Computed values

ordered Cs₀.₅K₀.₅FeS₂ [C2] by r²SCAN+rVV10 => Cs 5p orbital occupancy per atom 6.0, barycentre of the filled part of the Cs 5p band referenced to the valence band edge Ev -7.87 eV, K 3p orbital occupancy per atom 6.0, barycentre of the filled part of the K 3p band referenced to the valence band edge Ev -13.84 eV, Fe 3d orbital occupancy per atom 6.3, barycentre of the filled part of the Fe 3d band referenced to the valence band edge Ev -3.65 eV
C₇H₄Cl₂N₄ [P2₁/c] by r²SCAN+rVV10 => C 2p orbital occupancy per atom 2.6, barycentre of the filled part of the C 2p band referenced to the valence band edge Ev -5.03 eV, H 1s orbital occupancy per atom 0.7, barycentre of the filled part of the H 1s band referenced to the valence band edge Ev -6.19 eV, N 2p orbital occupancy per atom 3.1, barycentre of the filled part of the N 2p band referenced to the valence band edge Ev -4.59 eV
Ag4As [I4/m] by r2SCAN => Ag 4d orbital occupancy per atom 9.9, silver 4d band centre (filled states only, Fermi level at zero) -4.81 eV, As 4s orbital occupancy per atom 1.9, arsenic 4s band centre (filled states only, Fermi level at zero) -10.86 eV, As 4p orbital occupancy per atom 3.9, arsenic 4p band centre (filled states only, Fermi level at zero) -3.47 eV
Co₂LuGe₂ [I4/mmm] by r2SCAN => Lu 5d orbital occupancy per atom 2.3, lutetium 5d band centre (filled states only, Fermi level at zero) -3.36 eV, Lu 4f orbital occupancy per atom 14, lutetium 4f band centre (filled states only, Fermi level at zero) -5.19 eV, Co 3d orbital occupancy per atom 8.0, cobalt 3d band centre (filled states only, Fermi level at zero) -2.10 eV
LaY3Te6 [P21/m] by r²SCAN+rVV10 => La 5d orbital occupancy per atom 1.9, La 4f orbital occupancy per atom 0.2, barycentre of the filled part of the La 4f band referenced to the valence band edge Ev -1.71 eV, Y 4d orbital occupancy per atom 1.8, Te 5s orbital occupancy per atom 1.7, barycentre of the filled part of the Te 5s band referenced to the valence band edge Ev -10.78 eV
Ga₃Ru₄Hf [Pmmm] by r2SCAN => Hf 5d orbital occupancy per atom 2.8, hafnium 5d band centre (filled states only, Fermi level at zero) -3.05 eV, Ru 4d orbital occupancy per atom 7.5, ruthenium 4d band centre (filled states only, Fermi level at zero) -2.15 eV, Ga 4s orbital occupancy per atom 1.0, gallium 4s band centre (filled states only, Fermi level at zero) -7.34 eV
Mo₂AcNaO₈ [I-4] by r2SCAN => Ac 6d orbital occupancy per atom 1.0, barycentre of the filled part of the Ac 6d band referenced to the valence band edge Ev -2.72 eV, Ac 5f orbital occupancy per atom 0.4, barycentre of the filled part of the Ac 5f band referenced to the valence band edge Ev -2.00 eV, Mo 4d orbital occupancy per atom 3.4, barycentre of the filled part of the Mo 4d band referenced to the valence band edge Ev -3.53 eV
Ba2TbReO6 [Fm-3m] by r2SCAN => O 2p orbital occupancy per atom 5.0, oxygen 2p band centre (filled states only, Fermi level at zero) -4.43 eV
Ag4Zn3Al [I4/mmm] by r2SCAN => Ag 4d orbital occupancy per atom 9.8, silver 4d band centre (filled states only, Fermi level at zero) -5.63 eV, Zn 3d orbital occupancy per atom 10, zinc 3d band centre (filled states only, Fermi level at zero) -7.94 eV, Al 3p orbital occupancy per atom 3.0, aluminum 3p band centre (filled states only, Fermi level at zero) -3.70 eV
double perovskite ScBa₂SbO₆ by r2SCAN => Ba 5p orbital occupancy per atom 5.9, barycentre of the filled part of the Ba 5p band referenced to the valence band edge Ev -10.25 eV, Sc 3d orbital occupancy per atom 1.3, barycentre of the filled part of the Sc 3d band referenced to the valence band edge Ev -2.50 eV, Sb 5s orbital occupancy per atom 0.7, barycentre of the filled part of the Sb 5s band referenced to the valence band edge Ev -7.52 eV
Y5Pt2Au [I4/mcm] by r2SCAN => Y 4d orbital occupancy per atom 2.0, yttrium 4d band centre (filled states only, Fermi level at zero) -2.15 eV, Pt 5d orbital occupancy per atom 8.9, platinum 5d band centre (filled states only, Fermi level at zero) -3.84 eV, Au 5d orbital occupancy per atom 9.6, gold 5d band centre (filled states only, Fermi level at zero) -4.83 eV
GaNb₅Ge₂ [I4/mcm] by r2SCAN => Ge 4s orbital occupancy per atom 1.2, germanium 4s band centre (filled states only, Fermi level at zero) -9.36 eV, Ge 4p orbital occupancy per atom 2.9, germanium 4p band centre (filled states only, Fermi level at zero) -3.38 eV
Hf2Cu2Ga3 [C2/m] by r2SCAN => Ga 4p orbital occupancy per atom 2.5, gallium 4p band centre (filled states only, Fermi level at zero) -3.72 eV
AcCsPo₂ [R-3m] by r²SCAN+rVV10 => Cs 5p orbital occupancy per atom 6.0, barycentre of the filled part of the Cs 5p band referenced to the valence band edge Ev -8.40 eV, Ac 6d orbital occupancy per atom 1.8, barycentre of the filled part of the Ac 6d band referenced to the valence band edge Ev -1.97 eV, Ac 5f orbital occupancy per atom 0.4, barycentre of the filled part of the Ac 5f band referenced to the valence band edge Ev -1.78 eV
copper diselenite (CuSe₂O₅) [C2/c] by r²SCAN+rVV10 => Cu 3d orbital occupancy per atom 9.2, barycentre of the filled part of the Cu 3d band referenced to the valence band edge Ev -1.94 eV, Se 4p orbital occupancy per atom 2.0, barycentre of the filled part of the Se 4p band referenced to the valence band edge Ev -5.44 eV, O 2p orbital occupancy per atom 4.8, barycentre of the filled part of the O 2p band referenced to the valence band edge Ev -3.58 eV
bismuth selenide (Bi₂Se₃) [C2/m] by r²SCAN+rVV10 => Bi 6s orbital occupancy per atom 2.0, barycentre of the filled part of the Bi 6s band referenced to the valence band edge Ev -10.20 eV, Bi 6p orbital occupancy per atom 2.4, Se 4p orbital occupancy per atom 4.5, barycentre of the filled part of the Se 4p band referenced to the valence band edge Ev -2.05 eV
PaAcBa₂As₄ [P2/m] by r²SCAN+rVV10 => Ba 5p orbital occupancy per atom 6.0, barycentre of the filled part of the Ba 5p band referenced to the valence band edge Ev -13.15 eV, Ac 6d orbital occupancy per atom 2.0, Ac 5f orbital occupancy per atom 0.4, barycentre of the filled part of the Ac 5f band referenced to the valence band edge Ev -2.48 eV, Pa 6d orbital occupancy per atom 2.8
PtLa₃Si₃ [C2/m] by r2SCAN => La 5d orbital occupancy per atom 2.2, lanthanum 5d band centre (filled states only, Fermi level at zero) -2.22 eV, La 4f orbital occupancy per atom 0.2, lanthanum 4f band centre (filled states only, Fermi level at zero) -1.80 eV, Pt 5d orbital occupancy per atom 8.9, platinum 5d band centre (filled states only, Fermi level at zero) -3.69 eV
PtCu₂Er₂Ba₃O₁₀ [C2/m] by r²SCAN+U => Pt 5d orbital occupancy per atom 7.7, barycentre of the filled part of the Pt 5d band referenced to the valence band edge Ev -3.69 eV, O 2p orbital occupancy per atom 5.1, barycentre of the filled part of the O 2p band referenced to the valence band edge Ev -2.49 eV
GaPdIrTi [I-4m2] by r2SCAN => Ga 4s orbital occupancy per atom 1.2, gallium 4s band centre (filled states only, Fermi level at zero) -7.70 eV, Ga 4p orbital occupancy per atom 2.5, gallium 4p band centre (filled states only, Fermi level at zero) -4.11 eV
Ag₂MnFe₂P₃O₁₂ [C2/c] by r²SCAN+U => P 3p orbital occupancy per atom 1.0, barycentre of the filled part of the P 3p band referenced to the valence band edge Ev -6.82 eV, O 2p orbital occupancy per atom 5.1, barycentre of the filled part of the O 2p band referenced to the valence band edge Ev -4.64 eV
Ag₂Mg₁₅Sr₂ [R-3m] by r2SCAN => Ag 4d orbital occupancy per atom 9.9, silver 4d band centre (filled states only, Fermi level at zero) -4.73 eV
C8H12Cl2O4 [P21/c] by r²SCAN+rVV10 => Cl 3p orbital occupancy per atom 5.1, barycentre of the filled part of the Cl 3p band referenced to the valence band edge Ev -1.64 eV
Ga₄AuPd₃ [R3] by r2SCAN => Pd 4d orbital occupancy per atom 9.3, palladium 4d band centre (filled states only, Fermi level at zero) -3.88 eV, Au 5d orbital occupancy per atom 9.5, gold 5d band centre (filled states only, Fermi level at zero) -5.82 eV, Ga 4s orbital occupancy per atom 1.1, gallium 4s band centre (filled states only, Fermi level at zero) -7.15 eV